1. orthorhombic ordered W0.5Mo0.5Si2 (100) surface in Cmmm, 6.7 Å thick layer: DFT-PBEsol workfunction 4.33 eV
2. Sn3Si2Ge3 in Cm: PET-MAD-S 1.6 (machine-learned potential) formation energy per atom 0.15 eV/atom
3. tetragonal lanthanum nickel borocarbide in I4/mmm, neutral Ni-on-B antisite (NiB), 30 atoms per supercell: DFT-PBEsol DOS near E_F (about ±0.4 eV) 0.395 states/eV per atom
4. monoclinic ZrTa2Mo3C6 in P2/m: DFT-PBEsol unit-cell parameter a 5.422 Å, unit-cell edge length b 3.121 Å, c 7.677 Å, ρ 10.39 g/cm^3, mean nearest-neighbour (NN) spacing 2.176 Å, β (conventional cell) 90.16 °